{"compound": "K2SiP2", "space_group": "Ibam, orthorhombic", "method": "r2SCAN+SOC", "carrier concentration n = p in the undoped material at 900 K [per cm³]": 1.7e+16}
{"compound": "MgHgSe2", "space_group": "P-4m2, tetragonal", "system": "at 300 kelvin", "method": "r2SCAN+rVV10", "frequency below which phonons contribute 50% of κL in 100 nm grains [cm^-1]": 57, "frequency below which phonons contribute 90% of κL in 100 nm grains [cm^-1]": 103}
{"compound": "BaYb2NiO5", "space_group": "Immm", "method": "r2SCAN+U", "E_form [eV atom⁻¹]": -2.89}
{"compound": "Sr5(PO4)3F (S-FAP)", "space_group": "P63/m, hexagonal", "system": "3d5/2 core orbital of strontium", "method": "DFT-HSE06", "core-level binding energy referenced to the VBM [eV]": 129.47}
{"compound": "BaSr3Si2", "space_group": "Pmc21, orthorhombic", "system": "CB electrons", "method": "HSE06+SOC", "S at carrier concentration 1e+18 cm⁻³ and T = 900 K [μV/K]": -268, "S at carrier concentration 1e+19 cm⁻³ and T = 900 K [μV/K]": -291, "S at carrier concentration 1e+20 cm⁻³ and T = 900 K [μV/K]": -144, "S at carrier concentration 1e+21 cm⁻³ and T = 900 K [μV/K]": -83}
{"compound": "HfP2O6F2", "space_group": "P-3m1", "system": "electrons", "method": "r2SCAN+SOC", "S at carrier concentration 1e+18 cm⁻³ and T = 300 K [μV/K]": -558, "S at carrier concentration 1e+19 cm⁻³ and T = 300 K [μV/K]": -362, "S at carrier concentration 1e+20 cm⁻³ and T = 300 K [μV/K]": -178, "S at carrier concentration 1e+21 cm⁻³ and T = 300 K [μV/K]": -36}
{"compound": "MgPt3(SO4)6", "space_group": "R3", "method": "DFT-r2SCAN", "average vibrational frequency of the magnesium atoms [cm^-1]": 276, "average vibrational frequency of the platinum atoms [cm^-1]": 162, "average vibrational frequency of the sulfur atoms [cm^-1]": 671, "average vibrational frequency of the oxygen atoms [cm^-1]": 520}
{"compound": "GaIrS3", "space_group": "P21/m, monoclinic", "method": "r2SCAN+rVV10", "root-mean-square displacement of Ga along one axis at 0 K [Å]": 0.045, "root-mean-square displacement of Ir along one axis at 0 K [Å]": 0.028, "root-mean-square displacement of S along one axis at 0 K [Å]": 0.047}